Calculated properties

compound	system	theory	remark	result
amorphous In-Ga oxide (In:Ga = 1:5)	O atom (bonded to 1 In and 2 Ga; 3.39 Å from the defect) (the lower in coupling of 2 such) at interstitial H (charge -1; as a hydroxyl; nearest metals Ga at 2.6 Å, Ga at 2.6 Å, Ga at 2.7 Å, Ga at 2.8 Å and Ga at 3.0 Å)	HSE06 on r2SCAN geometries	such values missed their lab check; a learned potential made the glass; metals trap two of the electrons, and in HSE06 such forms are almost never as stable as charge +1; includes a lasting rearrangement of the glass	oxygen-17 quadrupolar coupling C_Q 4.40 MHz
amorphous Ga-Zn oxide (Ga:Zn = 1:1)	O atom (bonded to 1 Ga and 3 Zn at 1.88 to 2.27 Å), defect-free, quenched sample 5	HSE06 on r2SCAN geometries	such values missed their lab check; a learned potential made the glass	oxygen-17 quadrupolar coupling C_Q -3.86 MHz
amorphous In-Zn oxide (In:Zn = 1:2)	O atom (bonded to 2 In and 2 Zn; 3.77 Å from the defect) at interstitial H (charge +1; as a hydroxyl; nearest metals Zn at 2.4 Å, Zn at 2.5 Å, Zn at 2.6 Å, In at 2.7 Å and Zn at 3.0 Å)	HSE06 on r2SCAN geometries	such values missed their lab check; a learned potential made the glass	oxygen-17 quadrupolar coupling C_Q -2.42 MHz
a-In–Ga–Zn–O with cation ratio In:Ga:Zn = 2:1:1	O atom (of a hydroxyl; neighbours Zn at 2.02 Å (which has 4 O), In at 2.11 Å (6 O); H at 0.973 Å; 0.97 Å from the defect) at interstitial H (charge -1; as a hydroxyl; nearest metals Zn at 2.6 Å, Ga at 2.7 Å, In at 2.7 Å, In at 2.7 Å and Zn at 3.1 Å)	r²SCAN	such values missed their lab check; a learned potential made the glass; it may ionize in a larger cell; metals trap two of the electrons, and in HSE06 such forms are almost never as stable as charge +1; the sign means little, as η is near 1	oxygen-17 quadrupolar coupling C_Q 6.20 MHz; EFG asymmetry parameter η 0.98
a-In–Ga–Zn–O with cation ratio In:Ga:Zn = 2:1:3	O atom (bonded to 2 In, 1 Ga and 1 Zn; to 1 In, 1 Ga and 1 Zn without the defect; 2.76 Å from the defect) at an O vacancy (charge +2; the missing O was bonded to 3 In and 1 Zn; nearest metals In at 2.3 Å, In at 2.3 Å, In at 2.4 Å, Zn at 2.8 Å and Zn at 3.3 Å)	LAK on r2SCAN geometries	such values missed their lab check; a learned potential made the glass	oxygen-17 quadrupolar coupling C_Q 3.62 MHz
amorphous Ga-Zn oxide (Ga:Zn = 2:1)	O atom (bonded to 1 Ga and 2 Zn at 1.84 to 1.97 Å), defect-free, quenched sample 8	r²SCAN	such values missed their lab check; a learned potential made the glass	oxygen-17 quadrupolar coupling C_Q 3.58 MHz; EFG asymmetry parameter η 0.65
non-crystalline In-Zn oxide of metal composition In:Zn = 5:1	O atom (bonded to 3 In and 1 Zn; 3.94 Å from the defect) at an O vacancy (charge 0; the missing O was bonded to 3 In; nearest metals In at 1.6 Å, In at 1.9 Å, In at 2.1 Å, In at 3.6 Å and In at 3.6 Å)	LAK on r2SCAN geometries	such values missed their lab check; a learned potential made the glass	oxygen-17 quadrupolar coupling C_Q 3.54 MHz
a-In–Ga–Zn–O with cation ratio In:Ga:Zn = 3:1:1	O atom (bonded to 3 In; to 4 In without the defect; 3.74 Å from the defect) at interstitial H (charge -1; as a hydroxyl; nearest metals Zn at 2.3 Å, In at 2.5 Å, Zn at 2.5 Å, In at 2.7 Å and In at 3.0 Å)	HSE06 on r2SCAN geometries	such values missed their lab check; a learned potential made the glass; metals trap two of the electrons, and in HSE06 such forms are almost never as stable as charge +1	oxygen-17 quadrupolar coupling C_Q 4.62 MHz